Q: What does Boltzmann equation in r2SCAN give for Zn3WN4 (space group Pmn2_1)?
A: The fraction of the phonon thermal conductivity carried by interband tunneling at 300 K (r2SCAN BTE) is 0.48 %, the ratio of κ_L in the most conductive direction to that in the least conductive at 300 K (Boltzmann transport, r²SCAN) is 1.25, the lattice thermal conductivity along the least conductive direction at 300 K (r2SCAN) is 33.2 W/m-K, the average phonon linewidth-to-frequency ratio at 300 K from the Boltzmann transport equation with r2SCAN is 0.57 % and the average lattice thermal conductivity at 300 K from the Boltzmann transport equation with r2SCAN is 37.12 W/m-K.

Q: What does Boltzmann equation in r2SCAN give for SmYbHf2Si8C3N11 (space group P1)?
A: The fraction of the phonon thermal conductivity carried by interband tunneling at 300 K (r2SCAN BTE) is 25.74 %, the ratio of κ_L in the most conductive direction to that in the least conductive at 300 K (Boltzmann transport, r²SCAN) is 1.18, the worst-direction phonon thermal conductivity k_ph at 300 K (Boltzmann transport, r2SCAN) is 1.73 W/m-K, the r2SCAN average phonon linewidth-to-frequency ratio at 300 K is 3.9 % and the r²SCAN-calculated mean κ_ph at 300 K is 1.94 W/m-K.

Q: What does Boltzmann equation in r2SCAN give for M-YNbO4?
A: The fraction of the phonon thermal conductivity carried by interband tunneling at 300 K (r2SCAN BTE) is 9.15 %, the ratio of κ_L in the most conductive direction to that in the least conductive at 300 K (Boltzmann transport, r²SCAN) is 1.38, the worst-direction phonon thermal conductivity k_ph at 300 K (Boltzmann transport, r2SCAN) is 3.98 W/m-K, the average phonon linewidth-to-frequency ratio at 300 K from the Boltzmann transport equation with r2SCAN is 2.38 % and the r²SCAN-calculated mean κ_ph at 300 K is 5 W/m-K.

Task: estimate the Boltzmann equation in r2SCAN result for ThRu4As10P2 (space group Imm2).
Answer: fraction of the phonon thermal conductivity carried by interband tunneling at 300 K (r2SCAN BTE) 3.66 %, ratio of κ_L in the most conductive direction to that in the least conductive at 300 K (Boltzmann transport, r²SCAN) 1.21, worst-direction phonon thermal conductivity k_ph at 300 K (Boltzmann transport, r2SCAN) 4.40 W/m-K, r2SCAN average phonon linewidth-to-frequency ratio at 300 K 0.7 % and r²SCAN-calculated mean κ_ph at 300 K 4.8 W/m-K

Q: What does Boltzmann equation in r2SCAN+D4 give for PtGa2V2Te7 (space group P6_3/mmc)?
A: The fraction of the phonon thermal conductivity carried by interband tunneling at 300 K (r2SCAN BTE) is 1.00 % and the mode-averaged phonon linewidth normalized by frequency at 300 K in r2SCAN with van der Waals corrections is 0.7 %.

Q: What does Boltzmann equation in r2SCAN give for CsNdW2O8 (space group C2/c)?
A: The fraction of the phonon thermal conductivity carried by interband tunneling at 300 K (r2SCAN BTE) is 9.00 %, the ratio of κ_L in the most conductive direction to that in the least conductive at 300 K (Boltzmann transport, r²SCAN) is 1.23, the worst-direction phonon thermal conductivity k_ph at 300 K (Boltzmann transport, r2SCAN) is 2.75 W/m-K, the average phonon linewidth-to-frequency ratio at 300 K from the Boltzmann transport equation with r2SCAN is 1.60 % and the r²SCAN-calculated mean κ_ph at 300 K is 2.99 W/m-K.

Task: estimate the Boltzmann equation in r2SCAN result for Y2Pt2O7 (space group Pnma).
Answer: fraction of the phonon thermal conductivity carried by interband tunneling at 300 K (r2SCAN BTE) 10.00 %, ratio of κ_L in the most conductive direction to that in the least conductive at 300 K (Boltzmann transport, r²SCAN) 1.19, worst-direction phonon thermal conductivity k_ph at 300 K (Boltzmann transport, r2SCAN) 5.57 W/m-K, average phonon linewidth-to-frequency ratio at 300 K from the Boltzmann transport equation with r2SCAN 2.40 % and r²SCAN-calculated mean κ_ph at 300 K 5.9 W/m-K

Q: What does Boltzmann equation in r2SCAN+rVV10 give for ErSCl (space group Pmmn)?
A: The fraction of the phonon thermal conductivity carried by interband tunneling at 300 K (r2SCAN BTE) is 2.00 %, the r2SCAN+rVV10 anisotropy ratio (max/min) of the lattice thermal conductivity at 300 K is 9.5, the worst-direction phonon thermal conductivity k_ph at 300 K (Boltzmann transport, r2SCAN) is 0.91 W/m-K, the mode-averaged phonon linewidth normalized by frequency at 300 K in r2SCAN with van der Waals corrections is 1.5 % and the average lattice thermal conductivity at 300 K from the Boltzmann transport equation with r2SCAN is 5.54 W/m-K.

Q: What does Boltzmann equation in r2SCAN give for Li6C3Cl2 (space group P21/c)?
A: The fraction of the phonon thermal conductivity carried by interband tunneling at 300 K (r2SCAN BTE) is 33.22 %, the ratio of κ_L in the most conductive direction to that in the least conductive at 300 K (Boltzmann transport, r²SCAN) is 1.18, the worst-direction phonon thermal conductivity k_ph at 300 K (Boltzmann transport, r2SCAN) is 1.72 W/m-K, the average phonon linewidth-to-frequency ratio at 300 K from the Boltzmann transport equation with r2SCAN is 6.80 % and the r²SCAN-calculated mean κ_ph at 300 K is 1.9 W/m-K.

Q: What does Boltzmann equation in r2SCAN give for MgNi3O7 (space group P6_3)?
A: The fraction of the phonon thermal conductivity carried by interband tunneling at 300 K (r2SCAN BTE) is 3.13 %, the lattice thermal conductivity anisotropy κ_max/κ_min at 300 K (r2SCAN) is 5.5, the lattice thermal conductivity along the least conductive direction at 300 K (r2SCAN) is 4.54 W/m-K, the r2SCAN average phonon linewidth-to-frequency ratio at 300 K is 0.7 % and the average lattice thermal conductivity at 300 K from the Boltzmann transport equation with r2SCAN is 18.09 W/m-K.

Task: estimate the Boltzmann equation in r2SCAN result for ZrSnO4 (space group P2/c).
Answer: fraction of the phonon thermal conductivity carried by interband tunneling at 300 K (r2SCAN BTE) 2.93 %, ratio of κ_L in the most conductive direction to that in the least conductive at 300 K (Boltzmann transport, r²SCAN) 1.40, worst-direction phonon thermal conductivity k_ph at 300 K (Boltzmann transport, r2SCAN) 10.29 W/m-K, average phonon linewidth-to-frequency ratio at 300 K from the Boltzmann transport equation with r2SCAN 1.33 % and r²SCAN-calculated mean κ_ph at 300 K 12.8 W/m-K

Task: estimate the Boltzmann equation in r2SCAN result for Na2In2Bi2Sb5As (space group Pmn2_1).
Answer: fraction of the phonon thermal conductivity carried by interband tunneling at 300 K (r2SCAN BTE) 14.44 %, ratio of κ_L in the most conductive direction to that in the least conductive at 300 K (Boltzmann transport, r²SCAN) 4.21, worst-direction phonon thermal conductivity k_ph at 300 K (Boltzmann transport, r2SCAN) 0.34 W/m-K, average phonon linewidth-to-frequency ratio at 300 K from the Boltzmann transport equation with r2SCAN 4.58 % and average lattice thermal conductivity at 300 K from the Boltzmann transport equation with r2SCAN 0.71 W/m-K